Computed values

Crystal  System  Functional  Remark  Initial-state zinc 1s core-electron binding energy minus its mean value in the film without defects [eV]  Defect-induced initial-state shift in the Zn 1s binding energy of the same atom [eV]
amorphous InGaZnO4 with a low mass density of 5.53 g cm⁻³  Zn atom (bonded to 4 O; 3.51 Å from the defect) at an O vacancy (charge +2; the missing O was bonded to 3 In and 1 Zn; nearest metals In at 2.2 Å, In at 2.4 Å, In at 2.8 Å, In at 3.3 Å and Zn at 3.5 Å)  r2SCAN meta-GGA  not checked against measurements; a learned potential made the glass; includes a lasting rearrangement of the glass; without the cell's charged background, about 0.2 eV higher per unit of positive charge; with the core hole its sign may differ  0.62  0.09